Calculated properties

Formula; Space group; Functional; Minimum distance from As to any other atom [angstrom]
AsS (arsenic monosulfide); C2/c, monoclinic; r²SCAN+D3(BJ); 2.228